Calculated properties

compound & space group & system & theory & remark & result \\
\hline
orthorhombic SiO2 (silica) & Pna21 & +2.25% [100]/[010] shear strain & GGA-PBE & - & E(ε) − E(0) 0.696 meV per atom; shearing stress 0.637 GPa \\
spinel nickel cobalt sulfide & - & biaxially strained by -0.75% in the (001) plane & CHGNet 0.3.0 (machine-learned potential) & - & E(ε) − E(0) 0.284 meV per atom; half-trace of the in-plane stress tensor (compression negative) -0.480 GPa \\
monoclinic Ga3AlIn4P6As2 & Pm & biaxially strained by -0.8% in the (001) plane & GGA-PBE & - & E(ε) − E(0) 1.399 meV per atom; half-trace of the in-plane stress tensor (compression negative) -1.125 GPa \\
tetragonal HfZrO4 (HZO) & P-4m2 & biaxially strained by -1.2% in the (001) plane & r²SCAN & - & E(ε) − E(0) 6.500 meV per atom; half-trace of the in-plane stress tensor (compression negative) -7.553 GPa \\
cubic indium arsenide & F-43m & uniaxial strain ε = +0.75% along [111] & GGA-PBE & - & E(ε) − E(0) 0.388 meV per atom; uniaxial stress (tension positive) 0.589 GPa \\
MgZnSn2O6 & R3 & +3% biaxial strain in the (11-20) plane, other dimensions held & SevenNet-0 (machine-learned potential) & - & E(ε) − E(0) 19.25 meV per atom; half-trace of the in-plane stress tensor (compression negative) 7.985 GPa \\
cubic barium zirconate & - & biaxially strained by -1% in the (111) plane & GGA-PBEsol & - & E(ε) − E(0) 2.843 meV per atom; half-trace of the in-plane stress tensor (compression negative) -3.141 GPa \\
rhombohedral Ge2BiSbS5 & R3m & uniaxial strain ε = +4.5% along [1-100] & rev-vdW-DF2 & - & E(ε) − E(0) 8.043 meV per atom; uniaxial stress (tension positive) 2.436 GPa \\
GaIn3Se4 & - & 2D slab, ε_biax = +2% in plane & PET-MAD-S 1.6+D3(BJ) (machine-learned potential) & - & E(ε) − E(0) 6.171 meV per atom; mean in-plane 2D stress (positive = tensile) 1.400 N/m \\
Sn2TiZrS8 & - & 2D slab, ε_biax = +3% in plane & GGA-PBE & - & E(ε) − E(0) 15.24 meV per atom; mean in-plane 2D stress (positive = tensile) 2.158 N/m \\
CuAu-ordered Ga2AsSb & P-4m2 & -2.4% biaxial strain in the (001) plane & GGA-PBEsol & - & E(ε) − E(0) 9.697 meV per atom; half-trace of the in-plane stress tensor (compression negative) -2.532 GPa \\
tetragonal Sn3Pb2BaO9 & P4/mmm & biaxially strained by +1% in the (001) plane & GGA-PBE & - & E(ε) − E(0) 2.203 meV per atom; half-trace of the in-plane stress tensor (compression negative) 2.694 GPa \\
tetragonal ZnMg3O4 & P4/mmm & uniaxial strain ε = -1.5% along [001] & LDA & - & E(ε) − E(0) 2.014 meV per atom; uniaxial stress (tension positive) -4.262 GPa \\
rhombohedral CuInTe2 (copper indium telluride) & R3m & biaxially strained by +0.8% in the (0001) plane & PET-OMAD-S (machine-learned potential) & - & E(ε) − E(0) 1.129 meV per atom; half-trace of the in-plane stress tensor (compression negative) 0.751 GPa \\
orthorhombic Sn3GeSi2N8 & Imm2 & +2.25% [001]/[010] shear strain & MACE-MPA-0+D3(BJ) (machine-learned potential) & - & E(ε) − E(0) 2.446 meV per atom; shearing stress 3.173 GPa \\
ZrHf2TiS8 & C222 & +3% uniaxial strain along [001], other dimensions held & PET-OMAD-S (machine-learned potential) & - & E(ε) − E(0) 9.089 meV per atom; uniaxial stress (tension positive) 4.344 GPa \\
rhombohedral TiFe2BaO6 & R3 & uniaxial strain ε = +2% along [0001] & rigid-ion Morse (force field) & - & E(ε) − E(0) 3.252 meV per atom; uniaxial stress (tension positive) 4.378 GPa \\
hexagonal WSSe & P-6m2 & biaxially strained by +4.5% in the (0001) plane & PBE+D3(BJ) & - & E(ε) − E(0) 56.03 meV per atom; half-trace of the in-plane stress tensor (compression negative) 10.19 GPa \\
tetragonal SnZrBa2O6 & P4/mmm & ε = +1% along [100], all other strain components zero & SevenNet-l3i5+D3(BJ) (machine-learned potential) & - & E(ε) − E(0) 1.299 meV per atom; uniaxial stress (tension positive) 2.749 GPa \\
monoclinic InSc5N6 & C2/m & biaxially strained by -0.5% in the (100) plane & WC & - & E(ε) − E(0) 0.819 meV per atom; half-trace of the in-plane stress tensor (compression negative) -2.300 GPa \\
orthorhombic-I hafnium oxide & Pbca & ε_biax = +1.6% in the (100) plane, all other strains zero & GGA-PBEsol & doubtful & E(ε) − E(0) 7.965 meV per atom \\
orthorhombic Al7Ga & Cmmm & uniaxial strain ε = -2% along [010] & MACE-MPA-0 (machine-learned potential) & - & E(ε) − E(0) 1.474 meV per atom; uniaxial stress (tension positive) -1.457 GPa \\
rhombohedral Bi2TeI & R-3m & biaxially strained by +0.75% in the (0001) plane & PBE+D3(BJ) & - & E(ε) − E(0) 0.604 meV per atom; half-trace of the in-plane stress tensor (compression negative) 0.359 GPa \\
rhombohedral AlGaIn2O6 & R3 & uniaxial strain ε = +1% along [0001] & MACE-MPA-0+D3(BJ) (machine-learned potential) & - & E(ε) − E(0) 0.723 meV per atom; uniaxial stress (tension positive) 2.101 GPa \\